trigonal Mg₅ZnO₆ (P-3m1, No. 164)
functional: DFT-PBEsol
reciprocal of the direction-averaged inverse hole effective mass: 1.666 m_e

cubic NaAgO (F-43m, No. 216), under biaxial strain of -1% in the (001) plane
functional: DFT-PBEsol
theoretical density: 5.680 g/cm3
mean nearest-neighbour distance: 2.407 Å
minimum first-shell coordination distance d_min of Na: 2.407 Å
maximum distance from Na to its first-shell neighbors: 2.407 Å
strain perpendicular to the (001) plane: 0.576 %

tetragonal chromium orthovanadate (P-42₁m, No. 113), under biaxial strain of +1.2% in the (100) plane
functional: PET-OMat-S (machine-learned potential)
E_strain: 2.577 meV atom⁻¹
half-trace of the in-plane stress tensor (compression negative): 3.292 GPa

tetragonal BaRhAgAs₂ (I-4m2, No. 119)
functional: DFT-PBEsol
volume: 21 A^3/atom